r²SCAN gives MgSc$_{2}$S$_{4}$ (magnesium scandium sulfide) in No. 36 a shear modulus of elasticity of 39 GPa and a Young's modulus (Y) of 100 GPa.
r²SCAN predicts that MnCo$_{3}$ in No. 71 has a shear modulus of elasticity of 111 GPa and a Young's modulus (Y) of 276 GPa.